First-principles data

According to DD-PBE0 on HSE06 geometries, a vacancy on the Ga sublattice (V(Ga)) in zinc-blende GaP (charge 0, spin 3/2, about Td symmetry, nucleus: P with 3 Ga at 2.36 Å, with the most spin, mean of 4 alike) (remark: the isotropic part lacks core polarization) has an isotropic ³¹P hyperfine coupling constant of 137 MHz and an axial hyperfine parameter b of phosphorus-31 (with A∥ = a + 2b) of 53.7 MHz. According to DD-PBE0 on HSE06 geometries, a complex of a vacancy on the P sublattice and a vacancy on the In sublattice (V(P)–V(In)) in zinc-blende InP in F4̄3m (charge -1, spin 1/2, about C3v symmetry, nucleus: P with 3 In at 2.51 to 2.53 Å, 4.83 Å from the atom with the most spin, mean of 3 alike) (remark: this charge is never the stable one; the isotropic part lacks core polarization) has an isotropic ³¹P hyperfine coupling constant of 1.99 MHz and an axial hyperfine parameter b of phosphorus-31 (with A∥ = a + 2b) of 0.86 MHz.